crystal, functional, remark, result
CaO(001) (rock salt structure) covered by Ni(001), r²SCAN+rVV10 with HSE06 band edges, -, Schottky barrier Φn 2.56 eV
fcc Rh(100) with a hexagonal BeO(101̄0) overlayer, r²SCAN+rVV10, this method missed its lab check, "film ε∞,zz (z along the surface normal) 2.95"
cubic AlP(110) with an orthorhombic MoO₃(100) overlayer, r²SCAN+rVV10, -, work of separation (WoS) 1.00 J m-2; shortest film–substrate distance 1.67 Å; dipole potential step across the interface 1.21 eV
HfO₂(210) (polar orthorhombic hafnia structure) covered by TiAl(101), r²SCAN+rVV10, this method failed a lab check: a work of adhesion's change between two substrates, interfacial cleavage energy 1.96 J m-2; work of adhesion Wad (at most 2γ_metal) 1.96 J m-2; equilibrium wetting angle θeq 92 degrees
Pnma YScO3(110) on Fdd2 PdF4(100), r²SCAN+rVV10 with HSE06 band edges, -, VBO (YScO₃ relative to PdF₄) 1.30 eV; CBO (YScO₃ relative to PdF₄) 4.65 eV
cubic La(111) deposited on cubic SiGe(110), r²SCAN+rVV10 with HSE06 band edges, this method failed a lab check: a barrier's change between two metals on one substrate, Schottky barrier Φn 0.59 eV; Schottky barrier Φp 0.42 eV
orthorhombic FeAl₆(001) with a fcc Pd(111) overlayer, r²SCAN+rVV10, -, work of separation (WoS) 4.67 J m-2; shortest film–substrate distance 2.40 Å; Φ(Pd) − Φ(FeAl₆) 0.64 eV
ZnTe(001) covered by Ti₂AlC, r²SCAN, -, specific interface energy γi -0.02 J m-2
rhombohedral ZnPdF₆(011̄2) with a hexagonal BaAg₅(112̄1) overlayer, r²SCAN+rVV10, this method failed a lab check: work of separation, work of separation (WoS) 2.94 J m-2
monoclinic HfO₂(101̄) with an orthorhombic TiSi(001) overlayer, r²SCAN+rVV10, this method failed a lab check: work of separation, work of separation (WoS) 1.38 J m-2
cubic BeSe(110) with a rhombohedral IrF₃(011̄2) overlayer, r²SCAN+rVV10, -, work of separation (WoS) 1.67 J m-2; shortest film–substrate distance 1.54 Å; dipole potential step across the interface 1.80 eV
Al3Pt on amorphous SiO2, r²SCAN, a learned potential made the glass, "Φm,eff 4.103 eV; vacuum work function of the separated metal slab 4.263 eV; unrelaxed Wad 0.870 J m-2"
amorphous Sn0.6Zr0.4O2 on 4H-SiC, r²SCAN with hybrid band edges, a learned potential made the glass; this method failed a lab check: barrier for electrons, ΔEc (Sn₀.₆Zr₀.₄O₂ minus 4H-SiC) -0.854 eV
P6/mmm ThIr5(0001) on Pa-3 SrN2O6(111), r²SCAN+rVV10, -, shortest film–substrate distance 2.07 Å; dipole potential step across the interface -0.16 eV
Cu(111) on WO3(001) (monoclinic tungsten trioxide structure), r²SCAN+rVV10, this method failed a lab check: a work of adhesion's change between two substrates, interfacial cleavage energy 0.78 J m-2; work of adhesion Wad (at most 2γ_metal) 0.78 J m-2; equilibrium wetting angle θeq 125 degrees
chalcopyrite AgAlTe₂(110) grown on zinc-blende ZnTe(110), r²SCAN+rVV10 with dielectric-dependent hybrid r²SCAN band edges, not checked against measurements, VBO (AgAlTe₂ relative to ZnTe) 0.00 eV; CBO (AgAlTe₂ relative to ZnTe) -0.01 eV